At the r2SCAN + Landauer transport level, the Ir2Si-terminated MnP-type IrSi(101) / 7 atomic planes of N-terminated rock-salt TiN(111) / Ir2Si-terminated MnP-type IrSi(101) junction (layers given from bottom to top, coincidence supercell of 4:14:4 surface cells, strain ≤ 1.5%, close-packed directions rotated by 9° then 9° from one crystal to the next, both leads in the same orientation) (remark: this method missed its lab check on sharp joins of pure metals; an idealized interface; may not be converged) shows a resistance-area product of 11.4 fΩ m², a mean electron reflection probability of 73.8 % and an areal Landauer conductance of 0.06487 ×10¹⁵ S/m².
According to r2SCAN on HSE06 geometries, a Sb dopant on a Ga site in wurtzite GaN (charge +1, spin 1/2, about C3v symmetry, nucleus: Ga with 4 N at 1.92 to 1.97 Å, 3.88 Å from the atom with the most spin, mean of 6 alike) (remark: the isotropic part lacks core polarization; in a test radical the isotropic part was over 25% off the all-electron value) has a ⁶⁹Ga isotropic hyperfine coupling of -2.65 MHz and a ⁶⁹Ga anisotropic hyperfine parameter b (A∥ = a + 2b) of 0.42 MHz.
At the rev-vdW-DF2 level, C$_2$H$_5$ adsorbed on the Si-terminated TiSi(210) surface (b < c < a) (remark: this method missed its lab check) shows a formation energy relative to CH$_4$(g) and H$_2$(g) of 1.05 eV.
According to DFT (r2SCAN), substitutional Zn solute on the In site at the (0001) deformation fault (I2) in indium nitride (InN) (P6$_3$mc) (defect charge of -1) has a Bader charge of Zn at the site nearest the fault plane of 1.11 e, a nearest-neighbour distance of Zn at the site closest to the fault plane of 2.078 angstrom, a Bader charge of Zn far from the fault of 1.12 e and a d$_{NN}$(Zn) far from the fault of 2.077 angstrom.
At the r2SCAN ΔSCF on r2SCAN+rVV10 geometries level, an F atom (bonded to Al of the surface) of intact adsorbed NF3 on amorphous Al2O3 with 7.2 F per nm² (coverage 0.90 per nm²) (remark: its lab check passed, but had no case like this; one small patch, and a learned potential made the glass; the surface is metastable, as it has a lower form; partly dissociated, with a bond stretched by over 18%; at best metastable, as a reacted form is lower; less sure, as electrons probably drifted into a level that the hole pulls down) shows a F 1s core-level binding energy (CLBE, from the surface's pre-adsorption vacuum level, aligned to one measured peak) of 692.79 eV.
According to binary-encounter-Bethe (BEB) theory on Hartree-Fock orbitals with an ωB97M-V threshold, gaseous HfMe(NMe2) (name: (dimethylamido)(methyl)hafnium) (remark: not checked against measurements; Hartree-Fock's electronic state may differ from DFT's; the spin-orbit correction may lower a closed shell slightly too much) has an electron collisional ionisation rate coefficient in a Maxwellian plasma with kT_e = 2 eV of 2.3e-15 m³/s, an electron collisional ionisation rate coefficient in a Maxwellian plasma with kT_e = 3 eV of 9.9e-15 m³/s, an electron collisional ionisation rate coefficient in a Maxwellian plasma with kT_e = 5 eV of 3.9e-14 m³/s and an electron collisional ionisation rate coefficient in a Maxwellian plasma with kT_e = 10 eV of 1.5e-13 m³/s.
According to r2SCAN-D4//ωB97X-D3(BJ), the gas-phase dissociative electron attachment e⁻ + GeMe3(SiH3) → GeMe2(SiH3) + CH3⁻ (remark: not checked against measurements) has a thermodynamic threshold (T = 0 K) of 3.15 eV.
At the r2SCAN+rVV10 level, Ru grown pseudomorphically on V(100) (remark: this method missed its lab check on wetting; the slab's magnetism may be an artefact) shows a wetting energy per atom for monolayer 1 (relative to unstrained bulk metal, negative if wetting is favorable) of -0.78 eV, a formation energy per atom of monolayer 2 relative to the unstrained bulk metal of 1.05 eV, a formation energy per atom of monolayer 3 relative to the unstrained bulk metal of 0.18 eV, a first-monolayer wetting energy per unit area relative to the bulk metal (negative = wetting) of -1.41 J/m², a first-layer binding energy per atom with respect to isolated gas-phase atoms (positive if bound) of 7.45 eV and a subsurface burial energy of the first monolayer, per atom (negative if burial is favored) of -0.21 eV.